Ni₄CuRhAl₈ (Cmmm, No. 65) by r2SCAN+rVV10 (remark: doubtful: it includes the strain energy of another functional's geometry) -> energy of mixing from Ni2CuAl4 and Ni2RhAl4 in the I4/mmm structure 16.80 meV/atom